First-principles data

According to r2SCAN+D3(BJ), trigonal TiPt$_2$S$_2$Se$_4$ [P$\bar{3}$m1] (+2% biaxial strain in the (0001) plane) has a lattice constant a of 3.702 Å, a lattice constant c of 15.95 Å, a density of 7.174 g/cm³, a mean distance to the nearest neighbour of 2.501 Å, a shortest distance from Pt to its first shell of neighbours of 2.502 Å and a longest distance from Pt to its first shell of neighbours of 2.511 Å.

At the HSE06 level, Lu8O8H7F [R3m] (at 20 GPa) shows a lattice constant a of 7.132 Å, a lattice constant c of 17.25 Å, a density of 10.18 g/cm³, a mean distance to the nearest neighbour of 2.109 Å, a shortest distance from H to its first shell of neighbours of 2.097 Å and a longest distance from H to its first shell of neighbours of 2.515 Å.

According to r2SCAN, trigonal InBP$_2$ [P3m1] (+0.75% biaxial strain in the (0001) plane) has a lattice constant a of 3.673 Å, a lattice constant c of 12.59 Å, a density of 4.236 g/cm³, a mean distance to the nearest neighbour of 2.175 Å, a shortest distance from P to its first shell of neighbours of 1.954 Å and a longest distance from P to its first shell of neighbours of 2.473 Å.

According to PBEsol, orthorhombic MnFe$_6$Al$_5$ [Cmmm] (-2% biaxial strain in the (001) plane) has a lattice constant a of 3.920 Å, a lattice constant b of 11.76 Å, a lattice constant c of 5.767 Å, a density of 6.560 g/cm³, a mean distance to the nearest neighbour of 2.413 Å and a shortest distance from Mn to its first shell of neighbours of 2.405 Å.

According to r2SCAN, monoclinic Mn$_3$Co$_2$ [C2/c] has a lattice constant a of 8.156 Å, a lattice constant b of 4.264 Å, a lattice constant c of 6.266 Å, a density of 9.252 g/cm³, a mean distance to the nearest neighbour of 2.375 Å and a β of the conventional cell of 111.4 °.

At the r2SCAN level, Sc3ZrPd2 [P4/mmm] shows a lattice constant a of 3.318 Å, a lattice constant c of 10.78 Å, a density of 6.146 g/cm³ and a mean distance to the nearest neighbour of 2.901 Å.

At the HSE06 level, monoclinic HgZn$_4$S$_2$Te$_3$ [Cm] (-2.25% biaxial strain in the (001) plane) shows a lattice constant a of 13.58 Å, a lattice constant b of 4.120 Å, a lattice constant c of 10.30 Å, a density of 5.897 g/cm³, a mean distance to the nearest neighbour of 2.444 Å and a shortest distance from Te to its first shell of neighbours of 2.611 Å.

At the r2SCAN level, HfTiPd2Ni2Al2 [Pmn21] (+2% biaxial strain in the (001) plane) shows a lattice constant a of 4.427 Å, a lattice constant b of 8.888 Å, a lattice constant c of 5.964 Å, a density of 8.641 g/cm³, a mean distance to the nearest neighbour of 2.611 Å and a shortest distance from Al to its first shell of neighbours of 2.597 Å.

According to HSE06, monoclinic Fr$_3$YLu$_2$S$_6$ [C2/m] (at 4 GPa) has a lattice constant a of 6.843 Å, a lattice constant b of 11.85 Å, a lattice constant c of 8.302 Å, a density of 6.670 g/cm³, a mean distance to the nearest neighbour of 2.869 Å and a shortest distance from Y to its first shell of neighbours of 2.723 Å.

At the r2SCAN+rVV10 level, PtTaNbTe6 [Cm] (+1.5% biaxial strain in the (001) plane) shows a lattice constant a of 13.93 Å, a lattice constant b of 3.640 Å, a lattice constant c of 11.28 Å, a density of 8.113 g/cm³, a mean distance to the nearest neighbour of 2.716 Å and a shortest distance from Te to its first shell of neighbours of 2.616 Å.

At the PBEsol level, SnGe3STeSe2 [Pm] (Pm order with 46% unlike pairs) shows a lattice constant a of 4.096 Å, a lattice constant b of 7.990 Å, a lattice constant c of 5.728 Å, a density of 5.795 g/cm³ and a mean distance to the nearest neighbour of 2.640 Å.

At the HSE06 level, Mg4SeSTe2 [C2] shows a lattice constant a of 8.680 Å, a lattice constant b of 12.16 Å, a lattice constant c of 6.138 Å, a density of 3.360 g/cm³ and a mean distance to the nearest neighbour of 2.567 Å.

According to r2SCAN, orthorhombic MoPd [Pmma] (+3% biaxial strain in the (100) plane) has a lattice constant a of 4.375 Å, a lattice constant b of 2.800 Å, a lattice constant c of 5.105 Å, a density of 10.75 g/cm³, a mean distance to the nearest neighbour of 2.722 Å and a shortest distance from Pd to its first shell of neighbours of 2.738 Å.

According to r2SCAN, tetragonal LaInOSe$_2$ [P4/nmm] has a lattice constant a of 4.132 Å, a lattice constant c of 13.49 Å, a density of 6.165 g/cm³ and a mean distance to the nearest neighbour of 2.490 Å.

According to HSE06, tetragonal CsRb$_2$AsO$_4$ [I$\bar{4}$2m] has a lattice constant a of 6.736 Å, a lattice constant c of 7.912 Å, a density of 4.096 g/cm³ and a mean distance to the nearest neighbour of 2.170 Å.

As measured, unstrained UCo3 (PuNi3 type, R-3m) has a = 4.849, c = 24.317 Å (X-ray diffraction). At the PBEsol level, rhombohedral UCo$_3$ [R$\bar{3}$m] (+4.5% biaxial strain in the (0001) plane) shows a lattice constant a of 4.924 Å, a lattice constant c of 22.93 Å, a density of 12.88 g/cm³, a mean distance to the nearest neighbour of 2.478 Å, a shortest distance from U to its first shell of neighbours of 2.785 Å and a longest distance from U to its first shell of neighbours of 3.197 Å.